DFT results

Task: estimate the LDA+U result for La3MnAlS7 (#173) (AFM, alternating (0001) planes).
Answer: maximum local spin moment 4.391 μ_B

Q: What does HSE give for NiVO4 (#13) (uniaxial ε_[010] = -2.25%, ε_⊥ = 0)?
A: The maximum local spin moment is 0.901 μ_B.

Task: estimate the SCAN result for BaCaRuInO6 (#216) (cell parameters taken from BaCaRuAlO6).
Answer: maximum local spin moment 1.980 μ_B

Task: estimate the HSE result for TiTaO4 (#18).
Answer: maximum local spin moment 0.860 μ_B

Task: estimate the HSE result for CdCuO2 (#122).
Answer: maximum local spin moment 0.628 μ_B

Task: estimate the r²SCAN result for inverse Heusler Mn2CoAl (F-43m) (+1.8% shear strain between [110] and [001]).
Answer: maximum local spin moment 3.537 μ_B

Q: What does HSE give for Sr2FeZnO6 (#225)?
A: The maximum local spin moment is 2.736 μ_B.

Q: What does HSE give for M-type gadolinium tantalate (#15)?
A: The maximum local spin moment is 6.843 μ_B.

Task: estimate the rVV10 result for PbFe4As10O22 (#2) ((001) biaxial strain, ε = -0.5%) (remark: not the ground state).
Answer: maximum local spin moment 3.921 μ_B, strain energy 0.159 meV atom⁻¹ and direction-averaged in-plane stress σ_ip (positive for tension) -0.316 GPa

Q: What does HSE give for LiCa2RuO6 (I4/m) (+1.6% uniaxial strain along [110], other dimensions held) (remark: doubtful: the cells may differ in a second way, such as a distortion that only some of them made, so their differences needn't come from the stated change)?
A: The maximum local spin moment is 0.566 μ_B, the strain energy is -18.49 meV atom⁻¹ and the stress along the uniaxial loading direction (positive for tension) is 1.092 GPa.

Task: estimate the r²SCAN result for Cs3MnO4 (#121).
Answer: maximum local spin moment 1.698 μ_B

Task: estimate the PBEsol+U result for LiLa2FeO6 (#148) ((11-20) biaxial strain, ε = -3%) (remark: not the ground state).
Answer: maximum local spin moment 2.775 μ_B